{"compound": "clean As-terminated Si(001)-(2×1)", "system": "reaction Te (adatom) + As (top layer) → Te (top layer) + As (adatom) (incorporation of an adatom), surface supercell of 2.36 nm²", "method": "r2SCAN+rVV10", "remark": "not checked against measurements", "incorporation energy (negative if favourable) [eV]": 0.92}
{"compound": "clean InP(110)", "system": "reaction Zn (adatom) + In (top layer) → Zn (top layer) + In (adatom) (incorporation of an adatom), 1.47 nm² cell", "method": "HSE06-D3(BJ)//r2SCAN+rVV10", "remark": "not checked against measurements", "incorporation energy (negative if favourable) [eV]": -0.66}
{"compound": "adsorbate-free GaSb(110)", "system": "reaction Be (adatom) + Ga (top layer) → Be (top layer) + Ga (adatom) (incorporation of an adatom), surface supercell of 1.58 nm²", "method": "HSE06-D3(BJ)//r2SCAN+rVV10", "remark": "not checked against measurements; includes a rearrangement of the surface", "incorporation energy (negative if favourable) [eV]": -0.92}